Crystal & System & Method & Remark & Result \\
\hline
m-HfO$_{2}$ & N$_{i}$-Sn$_{Hf}$, charge +2, spin 1/2, about C1 symmetry, nucleus: Hf with 7 O at 2.06 to 2.27 Å and 1 N at 2.38 Å, 2.38 Å from the atom with the most spin & DD-PBE0 on HSE06 geometries & the isotropic part lacks core polarization & isotropic ¹⁷⁷Hf hyperfine coupling a -8.51 MHz; axial ¹⁷⁷Hf hyperfine coupling b (A∥ = a + 2b) -0.66 MHz \\
amorphous In-Ga-Zn oxide (In:Ga:Zn = 5:1:3) & hydroxyl's O at an O vacancy holding two H (charge +2) & HSE06 ΔSCF on r2SCAN geometries & a learned potential made the glass; without the cell's charged background, about 0.2 eV higher per unit of positive charge; some sites include a lasting rearrangement of the glass & core-level O 1s binding-energy shift (relative to its element's mean in the defect-free film, mean over 6 sites) 1.41 eV; core-level O 1s binding-energy shift (relative to its element's mean in the defect-free film, lowest of 6 sites) 0.98 eV; core-level O 1s binding-energy shift (relative to its element's mean in the defect-free film, highest of 6 sites) 1.68 eV; core-level O 1s binding-energy shift (relative to its element's mean in the defect-free film, mean over the 3 sites where it's bonded to 3 In) 1.26 eV; core-level O 1s binding-energy shift (relative to its element's mean in the defect-free film, mean over the 3 sites where it's bonded to 1 In and 2 Zn) 1.57 eV \\
initially bare monoclinic ZrO2(-111), then modified (O replaced by 2 Cl: 3.0 per nm²) & recoil ejection of ZrCl from the surface, kick along the outward normal to the group ZrCl as a whole with ligands that it shared with its neighbours, which has 4 Zr-O, 1 Zr-Cl and 1 Cl-Zr bonds to the surface and whose Zr lies 2.35 Å below the highest atom, 1.33 nm² cell at 0 K & r2SCAN & - & mean Bader charge of the Cl bonded to it (before the kick) -0.71 e; mean Bader charge of the O bonded to it (before the kick) -1.31 e; mean Bader charge of the Zr bonded to it (before the kick) 2.62 e \\
Ga in place of one Al atom 2.9 Å below the Al-terminated NiAl(100) surface & - & RPBE on rescaled rev-vdW-DF2 geometries & the same calculation in rev-vdW-DF2 missed its lab check on pure metals; the clean slab may be magnetic & substitution energy (Ga taken from gaseous GaH3 minus 3/2 H2, Al returned to solid Al) -0.56 eV \\